[r2SCAN+rVV10] F/Si(100), coverage 13.5 F nm⁻², adsorbed on the clean p(2×2) buckled-dimer reconstruction, simulation cell with a 1.18 nm² cross-section parallel to the surface (remark: a rebuilt layer, which a real surface needn't reach; from a provisional projection): mean F-Si ICOHP (added F bonded to 1 Si) = -8.62 eV, mean F-Si bond order ICOBI (added F bonded to 1 Si) = 0.68